triclinic C9H12ClN [P-1] was studied in r2SCAN+rVV10, where its C45 equals -0.2 GPa, its C46 equals -1.7 GPa and its C56 equals 0.3 GPa. orthorhombic K2CuMgBr5 [Cmc21] was studied in HSE06, where its theoretical band gap equals 3.48 eV. Within r2SCAN, NiS [P42/mnm] is found to have a S quadrupolar coupling constant C_Q (absolute value) of 1.63 MHz and a highest nuclear quadrupole resonance frequency of sulfur of 0.830 MHz. Within r2SCAN+rVV10, monoclinic Tl2CaCeSe4 [P2/m] is found to have an E above hull of 23 meV per atom, a cohesive energy of the solid of 4.21 eV per atom, a crystal density of 6.41 g/cm^3 and a formation energy per atom including spin-orbit coupling of -1.419 eV per atom. hexagonal CaNiZn [P63/mmc] was studied in r2SCAN, where its Drude plasma frequency equals 5.35 eV, its √⟨v_F²⟩ equals 6.78 ×10⁵ m/s, its ρ_0 × λ equals 12.0 ×10⁻¹⁶ Ω m², its minimum plasma frequency equals 3.95 eV, its highest plasma frequency ω_p in any direction equals 5.93 eV and its ρλ along the most favorable axis equals 9.87 ×10⁻¹⁶ Ω m². skutterudite EuPt4Ge12 was studied in r2SCAN, where its d ln M/d ln V equals 0.03 and its modulus of hydrostatic compression equals 114 GPa. Within r2SCAN, the 99Ru Mössbauer spectrum of NbMnRuZn [F-43m] is found to have a Ru Mössbauer isomer shift with respect to ruthenium metal of -0.15 mm/s, a Mössbauer quadrupole coupling of ruthenium of -0.09 mm/s, a V_zz(Ru) of -1.10 ×10²¹ V/m² and an EFG asymmetry parameter η at the Ru site of 0.00. Within r2SCAN, Sc4Ga5Si2 [P2/m] is found to have an electronic density of states at the Fermi level N(E_F) of 0.45 per eV per atom. Within r2SCAN, BaRh4B [P6/mmm] is found to have a n(Ba 5p) per atom summed over filled states of 5.9, a band center ε_5p − E_F of occupied Ba states of -12.75 eV, a n(Rh 4d) per atom summed over filled states of 8.3, a band center ε_4d − E_F of occupied Rh states of -2.39 eV, a n(B 2p) per atom summed over filled states of 2.3 and a band center ε_2p − E_F of occupied B states of -4.25 eV. Within r2SCAN, trigonal Ti3SnCN [P-3m1] is found to have an enthalpy of formation of -1.14 eV per atom. triclinic C10H18Cl3EuN2O5 [P-1] was studied in r2SCAN+rVV10, where its magnetization equals 0.17 T. orthorhombic C4H2BrIN2 [Pnma] was studied in r2SCAN+rVV10, where its m_e* equals 3.10 mₑ.